Computed values

The reaction [C3H7O]* + Mo(CO)6 → [C3H7O]Mo(CO)5* + CO at a full inhibitor layer of isopropanol (bound by iPrOH → C3H7O* + ½ H2; 4.0 per nm²) on clean W(110) (at a gas pressure of 10 Pa, in a 1.48 nm² simulation cell) was studied in transition-state theory on r2SCAN+rVV10 (remark: not checked against measurements; from a constrained structure, not a true saddle; the top may be a constrained point on the way into the layer; with estimated vibrations), where its log10 of the prefactor of the reaction from the adsorbed state in s⁻¹ (250 °C) equals 10.4 and its log10 of the rate constant of the reaction from the adsorbed state in s⁻¹ (250 °C) equals -4.0.
Within transition-state theory on r2SCAN+rVV10, the reaction Hf(MeCp)2Me(OMe) → C14H19HfO* + H* (by C-H scission; Hf(MeCp)2Me(OMe) = methoxo(methyl)bis(methylcyclopentadienyl)hafnium) at a full inhibitor layer of butylphosphonic acid (bound by BuPO3H2 → PC4H10O3* + ½ H2; 5.7 per nm²) on bare Ru(0001) (1.57 nm² cell, gas at 10 Pa) (remark: not checked against measurements; a surface atom is drawn up, over an unknown barrier; from a constrained structure, not a true saddle; the reference layer relaxed to a lower form; with estimated vibrations) is found to have a log10 of the prefactor of the reaction from the adsorbed state in s⁻¹ (250 °C) of 10.5 and a log10 of the rate constant of the reaction from the adsorbed state in s⁻¹ (250 °C) of -64.7.
The reaction O-[C2H6ClSi]* + HfCl4 → O-HfCl3* + [C2H6ClSi]Cl at a full inhibitor layer of dichlorodimethylsilane (bound by SiMe2Cl2 + H* → SiC2H6Cl* + HCl; 2.8 per nm²) on amorphous SiO2 with 4.1 OH per nm² (1.45 nm² cell, gas at 10 Pa) was studied in transition-state theory on r2SCAN+rVV10 (remark: not checked against measurements; one patch of a glass that a learned potential made; the slab has a lower form; with estimated vibrations), where its log10 of the prefactor of the reaction from the adsorbed state in s⁻¹ (250 °C) equals 13.1 and its log10 of the rate constant of the reaction from the adsorbed state in s⁻¹ (250 °C) equals -5.8.
The reaction O-H* + HfCp2Me2 → O-Hf(C5H5)2Me* + CH4 (HfCp2Me2 = bis(cyclopentadienyl)dimethylhafnium) on amorphous MoO3 with 4.1 OH per nm² (a model of molybdenum's native oxide) (1.46 nm² cell, gas at 10 Pa) was studied in transition-state theory on r2SCAN+rVV10 (remark: this method missed its lab check on sticking probabilities; an upper limit; from a constrained structure, not a true saddle; one patch of a glass that a learned potential made; with estimated vibrations), where its log10 of the prefactor of the reaction from the adsorbed state in s⁻¹ (250 °C) equals 12.3 and its log10 of the rate constant of the reaction from the adsorbed state in s⁻¹ (250 °C) equals 5.7.
The reaction [C6H13S]* + HfCp(NMe2)3 → NMe2* + [C6H13S]Hf(C5H5)(NMe2)2 (HfCp(NMe2)3 = (cyclopentadienyl)tris(dimethylamido)hafnium) at a full inhibitor layer of hexanethiol (bound by HexSH → C6H13S* + ½ H2; 6.1 per nm²), less one molecule per cell, on clean Cu(111) (at a gas pressure of 10 Pa, in a 1.48 nm² simulation cell) was studied in transition-state theory on r2SCAN+rVV10 (remark: not checked against measurements; a lower path may exist; a surface atom is drawn up, over an unknown barrier; an inhibitor lifts off the surface, over an unknown barrier; from a constrained structure, not a true saddle; with estimated vibrations), where its log10 of the prefactor of the reaction from the adsorbed state in s⁻¹ (250 °C) equals 12.7 and its log10 of the rate constant of the reaction from the adsorbed state in s⁻¹ (250 °C) equals -42.1.
Within transition-state theory on r2SCAN+rVV10, the reaction [C6H18NSi2]* + Ru(EtCp)2 → EtCp* + [C6H18NSi2]Ru(EtCp) (Ru(EtCp)2 = bis(ethylcyclopentadienyl)ruthenium) at a full inhibitor layer of hexamethyldisilazane (bound by SiMe3(NHSiMe3) → Si2C6H18N* + ½ H2; 1.7 per nm²) on clean TiN(100) surface (at a gas pressure of 10 Pa, in a 1.78 nm² simulation cell) (remark: not checked against measurements; from a constrained structure, not a true saddle; its electronic state is in doubt; with estimated vibrations) is found to have a log10 of the prefactor of the reaction from the adsorbed state in s⁻¹ (250 °C) of 13.5 and a log10 of the rate constant of the reaction from the adsorbed state in s⁻¹ (250 °C) of -47.0.
Within transition-state theory on r2SCAN+rVV10, the reaction N-H* + HfCl4 → N-HfCl3* + HCl at a full inhibitor layer of trichloro(propyl)silane (bound by Si(nPr)Cl3 + H* → SiC3H7Cl2* + HCl; 2.6 per nm²), less one molecule per cell, on amorphous Si3N4 film surface with NH2 and NH site densities of 4.3 and 4.3 nm⁻², respectively (at a gas pressure of 10 Pa, in a 1.16 nm² simulation cell) (remark: not checked against measurements; an unconfirmed saddle; its edge-sharing tetrahedra may be unusually reactive; one patch of a glass that a learned potential made; the slab has a lower form; with estimated vibrations) is found to have a log10 of the prefactor of the reaction from the adsorbed state in s⁻¹ (250 °C) of 13.1 and a log10 of the rate constant of the reaction from the adsorbed state in s⁻¹ (250 °C) of -1.9.
Within transition-state theory on r2SCAN+rVV10, the reaction SiH2(NEt2)2 → SiH(NEt2)2* + H* (SiH2(NEt2)2 = bis(diethylamino)silane) at a full inhibitor layer of butanethiol (bound by BuSH → C4H9S* + ½ H2; 5.9 per nm²), less one molecule per cell, on clean Mo(110) (at a gas pressure of 10 Pa, in a 1.54 nm² simulation cell) (remark: not checked against measurements; from a constrained structure, not a true saddle; with estimated vibrations) is found to have a log10 of the prefactor of the reaction from the adsorbed state in s⁻¹ (250 °C) of 11.7 and a log10 of the rate constant of the reaction from the adsorbed state in s⁻¹ (250 °C) of -36.6.